Calculated properties

1. Mg2CuSn in P21/m: DFT (r2SCAN) N(EF) 0.27 per eV per atom
2. Mn2FeSi in F-43m: DFT (r2SCAN) N(EF) 0.39 per eV per atom
3. FeRh4Ir4 in I4/mmm: DFT (r2SCAN) N(EF) 1.08 per eV per atom
4. CaCu2GaS4 in I-42m: DFT (r2SCAN) N(EF) 0.31 per eV per atom
5. AmSi2 in I41/amd: DFT (r2SCAN) N(EF) 0.27 per eV per atom
6. Mg4Rh3 in I4/mmm: DFT (r2SCAN) N(EF) 0.42 per eV per atom
7. Sc4NiPd2Ag in R-3m: DFT (r2SCAN) N(EF) 0.66 per eV per atom
8. BiCu(PO4)2 in P21/m: r2SCAN+U N(EF) 0.17 per eV per atom